{"formula": "MnFe", "sg": "#123", "xc": "PET-OMat-S (machine-learned potential)", "volume [Å^3/atom]": 11}
{"formula": "hcp Ru", "sg": "#194", "case": "-1.6% isotropic strain within the (0001) plane", "xc": "CHGNet 0.3.0 (machine-learned potential)", "strain energy E_s [meV/atom]": 6.935, "average in-plane stress (tensile positive) [GPa]": -5.000}
{"formula": "MnGeO₃", "sg": "#155", "xc": "HSE06", "remark": "not the ground state", "magnetic moment per atom [μ_B/atom]": 1.0}
{"formula": "CuAu-ordered In₀.₅Ga₀.₅P", "case": "(001) plane strained biaxially by +2.4%, remaining dimensions unchanged", "xc": "PBE0@PBE", "computed band gap [eV]": 2.1, "expt.": "unstrained In0.5Ga0.5P (alloy, F-43m): band gap 1.9 eV (298 K, direct, random alloy (disordered Ga/In))"}
{"formula": "8H-SiC", "case": "-0.8% isotropic strain within the (112̄0) plane", "xc": "r2SCAN", "directional harmonic mean hole mass ⟨1/m_h*⟩⁻¹ [m_0]": 0.637, "strain energy E_s [meV/atom]": 2.455, "average in-plane stress (tensile positive) [GPa]": -4.708, "expt.": "unstrained SiC (6H, P63mc): hole mass 1 m_e"}
{"formula": "In₄P₂AsSb", "sg": "#25", "xc": "PBEsol", "minimum optical phonon frequency ω_min at the Γ point (imaginary modes negative) [1/cm]": 41.85}
{"formula": "HfZr₂TiTe₈", "sg": "#10", "case": "pressure: 8 GPa", "xc": "r2SCAN+D3(BJ)", "volume [Å^3/atom]": 25}
{"formula": "Cu₃In₂Sn₃", "sg": "#166", "xc": "r2SCAN", "ρ_calc [g/cm3]": 7.766, "mean nearest-neighbour distance [Å]": 2.857, "cell length a [Å]": 6.790, "unit-cell parameter c [Å]": 12.47, "average of the 12 shortest interatomic distances from the Cu site [Å]": 3.126}
{"formula": "TaMoCo₅Pt", "sg": "#123", "case": "fixed TaMoCo₅Ni cell", "xc": "PBEsol", "magnetic moment per atom [μ_B/atom]": 0.1}
{"formula": "Ta₃Pd", "sg": "#65", "case": "pressure: 8 GPa", "xc": "LDA", "electronic DOS in a window of about ±0.2 eV centered on the Fermi energy [states/eV per atom]": 0.820, "average electron speed at the Fermi level [10⁵ m/s]": 4.578}
{"formula": "MgLu₃Rh₃Zn₂", "sg": "#38", "xc": "r2SCAN", "ρ_calc [g/cm3]": 9.874, "mean nearest-neighbour distance [Å]": 2.686, "cell length a [Å]": 3.847, "lattice parameter b [Å]": 12.26, "unit-cell parameter c [Å]": 7.053, "average of the 11 shortest interatomic distances from the Lu site [Å]": 3.025}
{"formula": "Ti2ZnN", "sg": "P63/mmc", "xc": "PBEsol", "bulk modulus B [GPa]": 151}
{"formula": "CaIn₂Sb", "sg": "#123", "case": "pressure: 3 GPa", "xc": "HSE06", "volume [Å^3/atom]": 25}
{"formula": "Mg₃Y₃RhCuZn", "sg": "#190", "xc": "PBEsol", "electronic DOS in a window of about ±0.4 eV centered on the Fermi energy [states/eV per atom]": 0.719}
{"formula": "Zr6CuBi2", "sg": "P-62m", "xc": "LAK", "remark": "doubtful: it includes the strain energy of another functional's geometry", "ΔH_f [eV/atom]": -0.3}
{"formula": "LaTaSbO₆", "sg": "#149", "xc": "r2SCAN", "ΔH_f [eV/atom]": -2.7}
{"formula": "Cd₂SnSeTe₂", "sg": "#71", "xc": "PET-OMat-S (machine-learned potential)", "remark": "without LO-TO splitting", "highest optical phonon frequency at Γ [1/cm]": 118}
{"formula": "Ni₄Rh", "sg": "#87", "xc": "LDA", "magnetic moment per atom [μ_B/atom]": 0.6}
{"formula": "Mg4HfZrFe2Rh8", "sg": "I4/mmm", "xc": "MS-B86bl", "remark": "doubtful: it includes the strain energy of another functional's geometry", "ΔH_f [eV/atom]": -0.6}
{"formula": "ZrCo₂Al", "sg": "#221", "xc": "MS0", "electronic DOS in a window of about ±0.4 eV centered on the Fermi energy [states/eV per atom]": 0.448, "DOS spin polarization near E_F [%]": 25.88, "maximum site-projected spin moment [Bohr magnetons]": 1.036}
{"formula": "Ta₅VCr₂", "sg": "#139", "case": "+3% isotropic strain within the (110) plane", "xc": "HSE06", "electronic DOS in a window of about ±0.2 eV centered on the Fermi energy [states/eV per atom]": 0.845, "strain energy E_s [meV/atom]": 26.97, "average in-plane stress (tensile positive) [GPa]": 9.575}
{"formula": "Sn₂Ti₂S₃Te₅", "sg": "#156", "xc": "r2SCAN+rVV10", "volume [Å^3/atom]": 26}
{"formula": "C20H10N4Se2", "sg": "P-1", "xc": "SevenNet-0 (machine-learned potential)", "remark": "doubtful: it includes the strain energy of another functional's geometry", "ΔH_f [eV/atom]": 0.0}
{"formula": "Mo₃Ru₂Cu₃", "sg": "#155", "xc": "MACE-MPA-0 (machine-learned potential)", "C44 [GPa]": 80.69, "Poisson's ratio (Voigt–Reuss–Hill average)": 0.386, "polycrystalline longitudinal sound velocity [km/s]": 5.644, "transverse elastic wave velocity in the polycrystal [km/s]": 2.431, "Θ_D (elastic) [K]": 338.4}